Calculated properties

| Crystal | Symmetry | System | Functional | Remark | Result |
|---|---|---|---|---|---|
| TlCrO2Cl2 | Pmm2 | - | vdW-DF2 | - | atomic volume 19.8 Å^3/atom |
| Pt4Pd7Ni | P-3m1 | Co at the Pd position (CoPd) (site 3 of 4), with 3.57% cobalt | DFT (r2SCAN) | - | DOS near EF (about ±0.4 eV) 1.207 states/eV per atom; spin polarization P close to the Fermi level -23.62 %; total spin magnetic moment of the cell 18.9 μ_B; maximum local spin moment 2.265 μ_B |
| TlFeBr4 | Pnna | (001) surface, 5.1 Å film | HISS | not the ground state | electron affinity (EA) 4.51 eV |
| SrInAlGe2 | P3m1 | (11-20)-oriented surface, 6.5 Å thick | DFT (PBEsol) | - | specific surface energy 0.75 J m⁻² |
| MnAl6Si2 | P-62m | (10-10)-oriented surface, 5.9 Å thick | hybrid DFT (HSE06) | doubtful | E_vac − EF 4.18 eV |
| Ta4TiC5 | Immm | (010) surface, 4.4 Å film | DFT (PBEsol) | doubtful | DOS near EF (about ±0.2 eV) 0.449 states/eV per atom |
| Ta6C5 | C2/m | - | SOGGA | - | DOS near EF (about ±0.4 eV) 0.317 states/eV per atom |
| Sr3Ni4Sb4 | I-42m | neutral Sb-on-Ni antisite defect (SbNi), calculated in a cell of 33 atoms | hybrid DFT (HSE06) | - | DOS near EF (about ±0.4 eV) 0.419 states/eV per atom |
| Nb3TiC2Ge2 | P3m1 | Zr at the Ti position (ZrTi), 1/4 substitution | hybrid DFT (HSE06) | - | DOS near EF (about ±0.4 eV) 0.361 states/eV per atom |
| PbO | P63mc | sheet, 1 layer | DFT (r2SCAN) | doubtful: it includes the strain energy of another functional's geometry | ΔHf -1.16 eV atom⁻¹ |
| Cs2CdGeSO3 | P1 | - | hybrid DFT (HSE06) | - | mean nearest-neighbour distance of S 2.251 angstrom |
| In2Al2N3P | P3m1 | - | SevenNet-l3i5 (machine-learned potential) | - | atomic volume 14.7 Å^3/atom |
| Hf2Mn3Ga | P63/mmc | (10-10) surface, 12.7 Å film | r2SCAN+rVV10 | - | E_vac − EF 4.29 eV |
| AgTaS3 | Cmcm | Mg at the Ag position (MgAg), 1/6 substitution | r2SCAN-L | - | DOS near EF (about ±0.4 eV) 0.153 states/eV per atom |
| BiInTeS2 | Pm | - | DFT (LDA) | - | mixing energy relative to BiInS3 and BiInTe3 in the R3m structure 43.84 meV atom⁻¹ |
| Hg2As3Br | C2/c | (100)-oriented surface, 8.0 Å thick | DFT (PBEsol) | - | specific surface energy 0.32 J m⁻² |
| Mg2Sc2Pt3 | R-3m | - | DFT (r2SCAN) | - | cell parameter a 4.573 angstrom; unit cell dimension c 21.48 angstrom; crystallographic density Dx 9.269 g/cm^3; average nearest-neighbor distance ⟨dNN⟩ 2.704 angstrom; shortest interatomic distance 2.676 angstrom |
| CaLaPTe | R3m | - | DFT (PBEsol) | - | electron band mass 0.36 m₀ |
| NbW3Se6Te2 | Pm | Ta at the W position (TaW) (site 1 of 3), 1/6 substitution | vdW-DF-cx | doubtful: it includes the strain energy of another functional's geometry | ΔE_sub -0.78 eV |
| Ni3Au2In2 | R-3m | (0001)-oriented surface, 13.3 Å thick | hybrid DFT (HSE06) | - | DOS near EF (about ±0.2 eV) 0.371 states/eV per atom |
| RhMn3Te8 | R-3m | - | r2SCAN+rVV10 | - | ΔHf -0.41 eV atom⁻¹ |
| Heusler MnCo2Si | Fm-3m | As at the Si position (AsSi), 1/8 substitution | DFT (PBEsol) | - | ΔE_sub 1.34 eV |
| Hf3TiS8 | R-3m | sheet, 1 layer | DFT (LDA) | doubtful: it includes the strain energy of another functional's geometry | ΔHf -1.58 eV atom⁻¹ |
| BaMg2Zn2Ge2 | R-3m | (11-20) surface, 11.2 Å film | HISS | doubtful: this k-mesh is coarse for a metal | E_vac − EF 3.27 eV |